{"formula": "diamond cubic Si", "case": "selenium-selenium pair (Se_Si–Se_Si), net spin moment: 1 μB for charge +1, 0 μB for charge 0", "xc": "r2SCAN meta-GGA", "remark": "depends on the cell's size", "mass-weighted displacement ΔQ between the charge states (+1/0) [amu^½ Å]": 0.44, "largest displacement of an atom between the charge states (+1/0) [Å]": 0.02}
{"formula": "a 6-atom W cluster on monolayer MoSe2", "case": "lowest form found, unreacted with the surface", "xc": "r²SCAN+rVV10", "remark": "this method missed its lab check", "energy per atom relative to the bulk metal [eV]": 3.42, "binding energy per atom against free atoms (positive if bound) [eV]": 4.94}
{"formula": "hydrogenated amorphous silicon carbonitride (a-SiCN:H, 21 at.% H, Si46N32C26H28 cell)", "case": "reaction Si-C + H2O → Si-OH + H-C of one molecule with one Si-C bond, at a representative 2.08 Å Si–C bond, attacked Si coordinated by 1 H, 1 N and 2 C, leaving C by 1 H and 3 Si at 93°, 120° and 138° to the bond", "xc": "rev-vdW-DF2 on r²SCAN+rVV10 geometries", "remark": "barely checked against measurements; the glass is a bond-switching model; this glass's gap and easiest reactions may be those of defects; probably about 0.2 eV too low, to judge by coupled cluster on molecules", "transition-state energy (relative to the free gas and the empty glass) [eV]": 1.50, "activation barrier (from the molecule's lowest state beside the bond) [eV]": 1.15}
{"formula": "CH2CH(CH)O* → CH2CH(C)O* + H* on Mo(111)", "xc": "RPBE//rev-vdW-DF2", "activation barrier from the adsorbed reactant [eV]": 0.38}
{"formula": "β-Si3N4(0001) with 6.0 NH2 and 6.0 NH per nm²", "case": "etch step (*N)2(*NH)Si(NH2) + HF(g) + NH3(g) → (*N)2(*NH)SiF + NH3(g) + NH3(g) (HF replacing NH2, with NH3 as the proton's relay), 1.50 nm² cell", "xc": "ωB97M-V//r²SCAN+rVV10", "remark": "not checked against measurements", "co-adsorption energy of both molecules before reaction (negative if bound) [eV]": -1.07, "reaction energy (from the separated reactants to the separated products) [eV]": -0.99}
{"formula": "gas-phase reaction cymene → cyclo[C(C(CH2)(CH3))CHCHC(CH3)CHCH] + H2", "case": "cymene: p-cymene", "xc": "r²SCAN+rVV10//PBE0-D3(BJ)", "remark": "not checked against measurements", "reaction enthalpy at 298 K [kJ/mol]": 115.1}
{"formula": "atomic H adsorbed on Al-terminated θ-CuAl2(001) precovered with 21.9 Cu per nm²", "case": "slab area 1.46 × 10⁻¹⁴ cm² per cell", "xc": "optB88-vdW//rev-vdW-DF2", "remark": "the same calculation in rev-vdW-DF2 missed its lab check on clean surfaces; the surface itself rearranges; the layer rearranges into a lower form than its reference; an adsorbed state may be short-lived; the layer is metastable", "formation energy (against H2(g)) [eV]": 0.68, "change in adsorption energy from the clean surface (positive if weaker) [eV]": 0.82}
{"formula": "Zn3 cluster adsorbed on clean alpha-Al2O3(0001)", "case": "most favorable adsorption geometry found, cluster unreacted with the surface", "xc": "r²SCAN+rVV10", "remark": "this method missed its lab check; may include a change of the surface itself; the flat form isn't level", "energy to detach one atom as an isolated adatom [eV]": 0.56}
{"formula": "amorphous InGaZnO4 of low density (5.24 g/cm³)", "case": "In atom (bonded to 5 O; 2.95 Å from the defect) at interstitial H (charge +1; as a hydroxyl; nearest metals Zn at 2.4 Å, In at 2.6 Å, Zn at 2.6 Å, Zn at 2.8 Å and In at 2.9 Å)", "xc": "LAK on r²SCAN geometries", "remark": "such values missed their lab check, which had only other elements; a learned potential made the glass", "quadrupole coupling C_Q of ¹¹⁵In [MHz]": 122}
{"formula": "3R-MoS2", "sg": "R3m", "case": "substitutional selenium impurity at the sulfur site (Se_S), Wyckoff 3a site with 3 Mo neighbours, mean distance 2.40 Å, chemical potentials set to the elemental phases", "xc": "r²SCAN+rVV10 with HSE06 band edges", "remark": "not checked against measurements", "formation energy with Fermi level in mid gap [eV]": 0.37, "most stable charge with Fermi level in mid gap [e]": 0.00}
{"formula": "hydroxylated (101) face of α-cristobalite SiO2 with 4.9 OH nm⁻² present as single silanols", "case": "band of the scissor of SiH2 bonded to I and O (one mode per cell) at the reacting site before the step O-SiH2I* + H2O → O-SiH2(OH)* + HI (earlier: SiH2I2 binds at O-H and loses I as HI), computational cell 1.6 nm² in area", "xc": "DFT (PBEsol)", "remark": "not checked against measurements", "infrared intensity (per cell, field normal to the surface) [km/mol]": 1.5}
{"formula": "3C-SiC", "sg": "F-43m", "case": "substitutional nickel impurity at the carbon site (Ni_C), uncharged", "xc": "PBEsol (partly with r²SCAN force constants) + T-matrix and Boltzmann transport", "remark": "the same calculation in r2SCAN missed its lab check; may not be converged in the phonon mesh; from a small supercell, whose images affect the defect strongly; the force constants are rough", "threshold defect concentration (lowering the lattice thermal conductivity at 300 K by 10%) [cm⁻³]": 9.3e+17, "threshold defect concentration (lowering the lattice thermal conductivity at 300 K by 50%) [cm⁻³]": 1.8e+19}
{"formula": "gaseous SiFBrI2", "case": "name: bromofluorodiiodosilane", "xc": "ωB97M-V without VV10//ωB97X-D3(BJ)", "remark": "not checked against measurements", "mean static electronic polarizability [Å³]": 16.9}
{"formula": "gas-phase dissociative electron attachment e⁻ + SiBr(OMe) → Si(OMe) + Br⁻", "xc": "B2GP-PLYP-D3(BJ)//ωB97X-D3(BJ)", "remark": "not checked against measurements", "thermochemical threshold energy at 0 K [eV]": 0.68}
{"formula": "chlorine–molybdenum neutral-atom pair in isolation", "case": "lowest state found, a positive value means Mo is the positive end of the dipole", "xc": "scalar-relativistic r²SCAN", "dipole moment (0.25 Å apart) [D]": -0.27, "dipole moment (0.3 Å apart) [D]": -1.00, "dipole moment (0.35 Å apart) [D]": -0.56, "dipole moment (0.4 Å apart) [D]": -0.18, "dipole moment (0.45 Å apart) [D]": -0.36, "dipole moment (0.5 Å apart) [D]": -0.37}
{"formula": "interstitial F in a non-crystalline In-Ga-Zn mixed oxide (In:Ga:Zn = 10:1:1 by moles of metal)", "case": "site occupied as fluoride at defect charge -1, F shared by two In cations 2.03 and 2.08 Å away, electron chemical potential at the CBM, ½F2 reference state", "xc": "HSE06 (relaxed in HSE06)", "remark": "a learned potential made the glass; not checked against measurements; one site in one model", "formation energy (charge -1) [eV]": -2.81}
{"formula": "VO(g) + e⁻ → V(g) + O⁻(g)", "xc": "PBE0-D3(BJ)//ωB97X-D3(BJ)", "remark": "not checked against measurements; a ground state's spin is unsure", "thermochemical threshold energy at 0 K [eV]": 5.23}
{"formula": "Al-substituted Pbca Hf0.5Zr0.5O2 (antipolar orthorhombic), Al/(all cations) = 18.8%, compensating O vacancy site fraction = 4.69%", "case": "0 GPa, Hf13Zr13Al6O61 quasirandom supercell, single configuration", "xc": "HSE06 on r²SCAN+rVV10 geometries", "remark": "not checked against measurements", "calculated band gap (counting any defect levels) [eV]": 5.1}
{"formula": "bare Ru(0001)", "case": "N atom (in C8H20N2Si; bonded to 2 C and Si) of reacted SiH2(NEt2)2 (split into C8H20N2Si (on Ru) and 2 × H (on Ru)), coverage 0.63 per nm²", "xc": "RPBE ΔSCF on r²SCAN+rVV10 geometries", "remark": "not checked against measurements; other products may be lower", "core-level N 1s binding-energy shift (relative to N bonded to 2 C and Si in gaseous SiH2(NEt2)2, after adding the adsorbate-free surface's work function) [eV]": -0.50}
{"formula": "amorphous HfO2 with 6.7 OH per nm²", "case": "reaction O-H* + MoCl5 → O-MoCl4* + HCl at a full inhibitor layer of (dimethylamino)trimethylsilane (bound by SiMe3(NMe2) + H* → SiC3H9* + C2H7N; 2.5 per nm²), 1.19 nm² cell, gas at 10 Pa", "xc": "transition-state theory on r²SCAN+rVV10", "remark": "not checked against measurements; from a constrained structure, not a true saddle; one patch of a glass that a learned potential made; with estimated vibrations", "Arrhenius activation energy of the reaction from the adsorbed state (400 °C) [eV]": 0.56, "log10 of the prefactor of the reaction from the adsorbed state in s⁻¹ (400 °C)": 10.7, "log10 of the rate constant of the reaction from the adsorbed state in s⁻¹ (400 °C)": 6.5, "log10 of the reaction probability per collision (400 °C)": -5.6}
{"formula": "zinc-blende SiGe", "sg": "F-43m", "case": "P on Si's site next to interstitial H, an ordered alloy, charge 0, atom: Ge with 1 P at 2.38 Å and 3 Si at 2.40 Å, 2.4 Å from the defect", "xc": "HSE06 ΔSCF on r²SCAN geometries", "remark": "such values missed their lab check; one k-point can split like atoms by about 0.3 eV", "core-level Ge 2p binding-energy shift (relative to the perfect crystal) [eV]": 0.24}
{"formula": "adatom-bearing Co(0001)", "case": "reaction Co(PF3)3* → Co(PF3)3(g) at the added Co atom (originally bonded to 3 Co), periodic surface cell, 1.31 nm² in area", "xc": "RPBE//r²SCAN+rVV10", "remark": "not checked against measurements; a state may be metastable", "desorption energy of the etch product [eV]": 1.78}
{"formula": "AlN in non-crystalline form", "case": "reaction Al-N + H2O → Al-OH + H-N of one molecule with one Al-N bond, single representative site, r(Al–N) = 1.83 Å, 4 N on the attacked Al, 4 Al on the leaving N, angles to the bond 104°/108°/114°", "xc": "r²SCAN on r²SCAN+rVV10 geometries", "remark": "the same calculation in r2SCAN+rVV10 missed its lab check on reaction energies; a learned potential made the glass; other bonds change too; the search is unsure in glasses with a metal; the molecule falls apart with no barrier; the attacked bond doesn't fully break", "reaction energy (from the free gas and the empty glass, negative if favourable) [eV]": 2.11}
{"formula": "gaseous Mg(OEt)", "case": "name: ethoxomagnesium", "xc": "ωB97M-V//ωB97X-D3(BJ)", "remark": "not checked against measurements", "vertical ionization energy [eV]": 7.31, "adiabatic ionization energy [eV]": 7.18, "vertical electron affinity [eV]": 1.16, "adiabatic electron affinity [eV]": 1.28, "anion vertical detachment energy [eV]": 1.31}
{"formula": "bcc Mo(110) / 7.1 F atoms per nm² / bcc W(110) junction", "case": "bottom-to-top order, ≤0.3% strain, close-packed directions aligned", "xc": "r2SCAN meta-GGA", "remark": "an idealized interface", "mean Bader charge of the interlayer's F atoms [e]": -0.74, "shortest F-Mo distance [Å]": 2.05, "shortest F-W distance [Å]": 2.06}
{"formula": "180° domain wall on (010) in ferroelectric orthorhombic Pca2_1 Hf0.5Zr0.5O2 with Al substituted for Hf at the wall", "case": "with the tetragonal pattern kept and the polar layers in register, cations ordered in planes that alternate along c, at +1% biaxial strain across the polar axis, charge -1, defect at (0, 0, 0) of the non-polar parent's cell, one defect per 53 Å² of wall", "xc": "HSE06 on r²SCAN+rVV10 geometries", "remark": "not checked against measurements; uncorrected for its images' field, which can attract the wall", "size of its energy difference between the two domains [eV]": 0.001}
{"formula": "gaseous difluoromethane (CH2F2)", "case": "F atom (bonded to C; one of 2 alike), free molecule", "xc": "r²SCAN+rVV10", "bond length F-C [Å]": 1.36}
{"formula": "gas-phase dissociative ionization e⁻ + ZnMeF → ZnF⁺ + CH3 + 2 e⁻", "xc": "PBE0-D3(BJ)//ωB97X-D3(BJ)", "remark": "not checked against measurements", "thermochemical threshold energy at 0 K [eV]": 12.66}
{"formula": "B(OH)2-OSi(OH)3 + H3PO4 reaction in water (B–O cleavage, borosilicate glass cluster model)", "case": "plus 2 explicit H2O, etchant conc. 1 M, proceeding associatively", "xc": "ωB97M-V/SMD//B3LYP-D4", "remark": "this method missed its lab check; in ωB97M-V/SMD it lies below a neighboring minimum, so is no barrier from that side", "Gibbs energy of the second transition state relative to the separated reactants (H transfer, 25 °C) [kJ/mol]": 44.0}
{"formula": "gas-phase dissociative electron attachment e⁻ + WPhCl5 → WCl5⁻ + Ph", "xc": "r²SCAN-D4//ωB97X-D3(BJ)", "remark": "not checked against measurements", "thermochemical threshold energy at 0 K [eV]": -1.60}
{"formula": "M-phase (P21/c) ZrO2 (-111) film with 2 layers of metal ions and vacuum on both sides", "case": "4 H2O(ads) per side per cell, cell area 44 Å²", "xc": "r²SCAN+rVV10", "remark": "not checked against measurements; some molecules are loosely bound and turn easily; sensitive to the arrangement of H; the k-mesh can miss a band edge", "electron affinity (from the bulk band edge, mean of both faces) [eV]": 1.38}
{"formula": "magnesium–phosphorus neutral-atom pair in isolation", "case": "head-on approach along the lowest potential curve found, at the stated c.m. energy", "xc": "scalar-relativistic CCSD(T)", "remark": "not checked against measurements; less sure, as one determinant describes the pair poorly", "distance of closest approach (at 1 eV) [Å]": 1.927}